Computed values

compound  symmetry  functional  computed band gap [eV]
trigonal Ta2CF2  P-3m1, trigonal  r2SCAN  0.00